Computed values

* substitutional Ti on an Ga site with added H near the amorphous Al2O3/amorphous InGa3Zn2O8 interface, 2.2 Å into the amorphous InGa3Zn2O8 from interface 1: HISS (remark: one site in one model; the glass itself may hold the carrier; the same calculation in HSE06 missed its lab check) (+2/+1) charge transition level above the VBM of amorphous InGa3Zn2O8 3.24 eV
* an O vacancy with added S near the interface of amorphous HfO2 on amorphous InGa3Zn2O8, 0.7 Å into the amorphous InGa3Zn2O8 from interface 1: r2SCAN (remark: one site in one model; a metastable level in HSE06; the glass itself may hold the carrier; includes a wider rearrangement of the stack; the same calculation in HSE06 missed its lab check) (+1/0) charge transition level above the VBM of amorphous InGa3Zn2O8 0.81 eV